Simulation summary

crystal & space group & case & theory & remark & result \\
\hline
3C-SiC & F-43m, no. 216 & Ag_{C}, net charge +3 e & HSE06 & from a small supercell, whose images affect the defect strongly & Ag self-force constant (same in all directions) 12.4 eV/Å² \\
bixbyite In2O3 & Ia-3 & Ag on In's site, C2-symmetric In site, neutral & r²SCAN & - & Ag self-force constant along the softest principal axis 8.5 eV/Å²; on-site IFC of Ag (intermediate axis) 25.6 eV/Å²; Ag self-force constant along the stiffest principal axis 26.3 eV/Å² \\